First-principles data

| formula | system | method | remark | smallest-magnitude principal value of the ⁸⁹Y hyperfine tensor [MHz] | ⁸⁹Y principal hyperfine coupling constant (intermediate in magnitude) [MHz] | ⁸⁹Y HFC principal value (largest in magnitude) [MHz] |
|---|---|---|---|---|---|---|
| cubic yttrium oxide | missing Y atom paired with Ge substituting for Y, charge -1, spin 1/2, on the Y site with 6 O at a mean 2.28 Å and the Y site with 6 O at a mean 2.28 Å, about C1 symmetry, nucleus: Y with 6 O at 2.24 to 2.33 Å, 5.05 Å from the atom with the most spin | HSE06 hybrid DFT | this charge is never the stable one; the isotropic part lacks core polarization | -0.31 | -0.31 | -1.16 |